first transition structure in the reaction where the HF₂⁻ anion cleaves the Si–N bond of Si(NH₂)₂(OH)–N(SiH₃)₂ (a molecular model of silicon nitride) in water, 3 further explicit waters, etchant at 1 mol/L, associative path; at this point: Si-F forms
functional: ωB97M-V/SMD//B3LYP-D4
Wiberg bond order between the central Si and the leaving N: 0.72
IAO charge on the central Si atom: 1.79 e
intrinsic atomic orbital (IAO) charge of the departing nitrogen: -1.33 e
Wiberg bond index of the forming Si–F bond: 0.16

intermediate species in Si–N bond rupture via F⁻ attack on Si(CH₃)₂(NH₂)-NHSiH₃ (a molecular model of SiCN) in aqueous medium, 3 further explicit waters, etchant at 1 mol/L, associative path; at this point: adduct
functional: ωB97M-V/SMD//B3LYP-D4
Wiberg bond order between the central Si and the leaving N: 0.56
IAO charge on the central Si atom: 1.59 e
intrinsic atomic orbital (IAO) charge of the departing nitrogen: -1.16 e
Wiberg bond order (WBO) of the new silicon–fluorine bond: 0.32

second TS on the Si-N cleavage pathway for the reaction between OH⁻ and the silicon nitride model cluster Si(NH₂)₂(OH)-NHSiH₃ (solvent: water), no further explicit waters, etchant at 1 mol/L, associative path; at this point: Si-N breaks and H transfer
functional: ωB97M-V/SMD//B3LYP-D4
Wiberg bond order between the central Si and the leaving N: 0.19
IAO charge on the central Si atom: 1.80 e
intrinsic atomic orbital (IAO) charge of the departing nitrogen: -1.24 e

intermediate in the aqueous cleavage of the Si-N bond of Si(OH)3-NH2 (a cluster model of silicon nitride) by HF, 3 further explicit waters, etchant at 1 mol/L, associative path; at this point: adduct
functional: ωB97M-V/SMD//B3LYP-D4
Wiberg bond order between the central Si and the leaving N: 0.44
IAO charge on the central Si atom: 1.92 e
intrinsic atomic orbital (IAO) charge of the departing nitrogen: -0.78 e
Wiberg bond order (WBO) of the new silicon–fluorine bond: 0.51

sixth transition state in the aqueous cleavage of the Si-N bond of Si(NH2)3-NH2 (a cluster model of silicon nitride) by water (helped by H2PO4⁻), 3 further explicit waters, etchant at 1 mol/L, associative path; at this point: Si-O breaks and H transfer
functional: ωB97M-V/SMD//B3LYP-D4
Wiberg bond order between the central Si and the leaving N: 0.43
IAO charge on the central Si atom: 1.73 e
intrinsic atomic orbital (IAO) charge of the departing nitrogen: -0.75 e

TS1 for Si–N cleavage by HF in the SiBN cluster model Si(OH)₃-NHBH₂ in aqueous solution, 3 further explicit waters, etchant at 1 mol/L, associative path; at this point: Si-F forms and H transfer
functional: ωB97M-V/SMD//B3LYP-D4
Wiberg bond order between the central Si and the leaving N: 0.67
IAO charge on the central Si atom: 1.89 e
intrinsic atomic orbital (IAO) charge of the departing nitrogen: -0.95 e
Wiberg bond index of the forming Si–F bond: 0.21

second transition state in the aqueous cleavage of the Si-N bond of Si(OH)3-NHSiH3 (a cluster model of silicon nitride) by NH2OH (by its O), 3 further explicit waters, etchant at 1 mol/L, associative path; at this point: H transfer
functional: ωB97M-V/SMD//B3LYP-D4
Wiberg bond order between the central Si and the leaving N: 0.41
IAO charge on the central Si atom: 1.82 e
intrinsic atomic orbital (IAO) charge of the departing nitrogen: -0.93 e

third intermediate in the aqueous cleavage of the Si-N bond of Si(NHSiH3)3-NH2 (a cluster model of silicon nitride) by HF with H3PO4, 3 further explicit waters, etchant at 1 mol/L, its parts already together, associative path; at this point: adduct
functional: ωB97M-V/SMD//B3LYP-D4
Wiberg bond order between the central Si and the leaving N: 0.44
IAO charge on the central Si atom: 1.73 e
intrinsic atomic orbital (IAO) charge of the departing nitrogen: -0.74 e

second intermediate in the aqueous cleavage of the Si-N bond of Si(NH2)3-NH2 (a cluster model of silicon nitride) by H3PO4 with H3O⁺, 3 further explicit waters, etchant at 1 mol/L, its parts already together, associative path; at this point: adduct
functional: ωB97M-V/SMD//B3LYP-D4
Wiberg bond order between the central Si and the leaving N: 0.77
IAO charge on the central Si atom: 1.74 e
intrinsic atomic orbital (IAO) charge of the departing nitrogen: -0.99 e
Wiberg bond order (WBO) of the new silicon–oxygen bond: 0.43

3rd TS of Si-N scission in SiCN wet etching (etchant HF, water solvent, cluster model Si(NH₂)₃-N(CH₃)SiH₃), 3 further explicit waters, etchant at 1 mol/L, associative path; at this point: H transfer
functional: ωB97M-V/SMD//B3LYP-D4
Wiberg bond order between the central Si and the leaving N: 0.37
IAO charge on the central Si atom: 1.77 e
intrinsic atomic orbital (IAO) charge of the departing nitrogen: -0.78 e

fifth intermediate in the aqueous cleavage of the Si-N bond of Si(OSiH3)(NH2)2-NHSiH3 (a cluster model of silicon oxynitride) by acid hydrolysis with H3O⁺, 3 further explicit waters, etchant at 1 mol/L, associative path; at this point: adduct
functional: ωB97M-V/SMD//B3LYP-D4
Wiberg bond order between the central Si and the leaving N: 0.45
IAO charge on the central Si atom: 1.77 e
intrinsic atomic orbital (IAO) charge of the departing nitrogen: -0.93 e

the first intermediate in the aqueous cleavage of the Si-N bond of Si(NHSiH3)2(OH)-NHSiH3 (a cluster model of silicon nitride) by OH⁻, 3 further explicit waters, etchant at 1 mol/L, associative path; at this point: adduct
functional: ωB97M-V/SMD//B3LYP-D4
Wiberg bond order between the central Si and the leaving N: 0.72
IAO charge on the central Si atom: 1.72 e
intrinsic atomic orbital (IAO) charge of the departing nitrogen: -1.17 e

the third intermediate in the aqueous cleavage of the Si-N bond of SiF3-N(SiH3)2 (a cluster model of silicon nitride) by HO2⁻ (keeping its O-O bond), 3 further explicit waters, etchant at 1 mol/L, associative path; at this point: adduct
functional: ωB97M-V/SMD//B3LYP-D4
Wiberg bond order between the central Si and the leaving N: 0.37
IAO charge on the central Si atom: 1.91 e
intrinsic atomic orbital (IAO) charge of the departing nitrogen: -1.10 e

first intermediate in the aqueous cleavage of the Si-N bond of Si(OH)3-NHSiH3 (a cluster model of silicon nitride) by water (helped by ethylenediamine), 3 further explicit waters, etchant at 1 mol/L, associative path; at this point: adduct
functional: ωB97M-V/SMD//B3LYP-D4
Wiberg bond order between the central Si and the leaving N: 0.68
IAO charge on the central Si atom: 1.80 e
intrinsic atomic orbital (IAO) charge of the departing nitrogen: -1.17 e

second transition state in the aqueous cleavage of the Si-N bond of SiH2(NH2)-NHSiH3 (a cluster model of hydrogen-rich nitride or polysilazane) by HF, 3 further explicit waters, etchant at 1 mol/L, associative path; at this point: Si-O forms and 2 H transfers
functional: ωB97M-V/SMD//B3LYP-D4
Wiberg bond order between the central Si and the leaving N: 0.52
IAO charge on the central Si atom: 1.32 e
intrinsic atomic orbital (IAO) charge of the departing nitrogen: -1.05 e
Wiberg bond index of the forming Si–O bond: 0.32

first transition state in the aqueous cleavage of the Si-N bond of Si(NHSiH3)3-NH2 (a cluster model of silicon nitride) by NH2OH (by its O), 3 further explicit waters, etchant at 1 mol/L, associative path; at this point: Si-O forms
functional: ωB97M-V/SMD//B3LYP-D4
Wiberg bond order between the central Si and the leaving N: 0.57
IAO charge on the central Si atom: 1.74 e
intrinsic atomic orbital (IAO) charge of the departing nitrogen: -0.80 e
Wiberg bond index of the forming Si–O bond: 0.13

first intermediate in the aqueous cleavage of the Si-N bond of Si(NH2)3-NHSi(OH)3 (a cluster model of silicon nitride) by water, 3 further explicit waters, in pure water, associative path; at this point: adduct
functional: ωB97M-V/SMD//B3LYP-D4
Wiberg bond order between the central Si and the leaving N: 0.73
IAO charge on the central Si atom: 1.73 e
intrinsic atomic orbital (IAO) charge of the departing nitrogen: -1.21 e
Wiberg bond order (WBO) of the new silicon–oxygen bond: 0.57

first transition state in the aqueous cleavage of the Si-N bond of SiF2-NH in the ring SiF2NH(SiH2NH)2 (a cluster model of silicon nitride) by HF with H3O⁺, 3 further explicit waters, etchant at 1 mol/L, its parts already together, associative path; at this point: Si-F forms and H transfer
functional: ωB97M-V/SMD//B3LYP-D4
Wiberg bond order between the central Si and the leaving N: 0.79
IAO charge on the central Si atom: 1.98 e
intrinsic atomic orbital (IAO) charge of the departing nitrogen: -1.21 e
Wiberg bond index of the forming Si–F bond: 0.04

the fifth transition state in the aqueous cleavage of the Si-N bond of SiF3-NHSiH3 (a cluster model of silicon nitride) by water (helped by H2PO4⁻), 3 further explicit waters, etchant at 1 mol/L, associative path; at this point: Si-O breaks
functional: ωB97M-V/SMD//B3LYP-D4
Wiberg bond order between the central Si and the leaving N: 0.53
IAO charge on the central Si atom: 1.99 e
intrinsic atomic orbital (IAO) charge of the departing nitrogen: -0.96 e

second intermediate that forms as water, with the help of H₃PO₄, splits the Si–N bond of the silicon nitride model cluster Si(NH₂)₂(OH)-NH₂ in aqueous solution, 3 further explicit waters, etchant at 1 mol/L, associative path; at this point: adduct
functional: ωB97M-V/SMD//B3LYP-D4
Wiberg bond order between the central Si and the leaving N: 0.46
IAO charge on the central Si atom: 1.80 e
intrinsic atomic orbital (IAO) charge of the departing nitrogen: -0.77 e

second intermediate that forms as water, with the help of H₃PO₄, splits the Si–N bond of the silicon nitride model cluster Si(NHSiH₃)(OH)₂-NHSiH₃ in aqueous solution, 3 further explicit waters, etchant at 1 mol/L, associative path; at this point: adduct
functional: ωB97M-V/SMD//B3LYP-D4
Wiberg bond order between the central Si and the leaving N: 0.39
IAO charge on the central Si atom: 1.79 e
intrinsic atomic orbital (IAO) charge of the departing nitrogen: -0.93 e

second intermediate in the aqueous cleavage of the Si-N bond of SiF3-N(SiH3)2 (a cluster model of silicon nitride) by water (helped by NH4⁺), 3 further explicit waters, etchant at 1 mol/L, associative path; at this point: adduct
functional: ωB97M-V/SMD//B3LYP-D4
Wiberg bond order between the central Si and the leaving N: 0.72
IAO charge on the central Si atom: 1.96 e
intrinsic atomic orbital (IAO) charge of the departing nitrogen: -1.33 e
Wiberg bond order (WBO) of the new silicon–oxygen bond: 0.65

fourth intermediate in the aqueous cleavage of the Si-N bond of Si(NH2)2F-NH2 (a cluster model of silicon nitride) by H3PO4, 3 further explicit waters, etchant at 1 mol/L, associative path; at this point: adduct
functional: ωB97M-V/SMD//B3LYP-D4
Wiberg bond order between the central Si and the leaving N: 0.50
IAO charge on the central Si atom: 1.83 e
intrinsic atomic orbital (IAO) charge of the departing nitrogen: -0.77 e

second transition state in the aqueous cleavage of the Si-N bond of Si(OSiH3)(NH2)2-NHSiH3 (a cluster model of silicon oxynitride) by H3PO4, 3 further explicit waters, etchant at 1 mol/L, associative path; at this point: H transfer
functional: ωB97M-V/SMD//B3LYP-D4
Wiberg bond order between the central Si and the leaving N: 0.78
IAO charge on the central Si atom: 1.77 e
intrinsic atomic orbital (IAO) charge of the departing nitrogen: -1.16 e